CrRu<sub>3</sub>(0001) surface in P6<sub>3</sub>/mmc (film 4.2 angstroms in thickness) was studied in PBEsol+DMFT, where its largest long-lived d-shell local moment in the paramagnetic state equals 0.747 Bohr magnetons, its maximum instantaneous local moment of a d shell equals 2.270 Bohr magnetons and its quasiparticle mass enhancement equals 1.413.